{"compound": "amorphous InGaZnO₄ with a low mass density of 4.75 g cm⁻³", "system": "O atom (bonded to 1 In, 1 Ga and 1 Zn; 2.90 Å from the defect) at an O vacancy (charge 0; the missing O was bonded to 1 In and 2 Ga; nearest metals Ga at 1.5 Å, In at 1.9 Å, Ga at 2.7 Å, Zn at 3.2 Å and Zn at 3.3 Å)", "method": "DFT (r2SCAN)", "remark": "not checked against measurements; a learned potential made the glass; with the core hole its sign may differ", "initial-state O 1s core-level binding energy shift relative to the O average in the defect-free film [eV]": 0.40, "initial-state O 1s core-level shift (CLS) from the same atom's binding energy in the pristine structure [eV]": 0.19}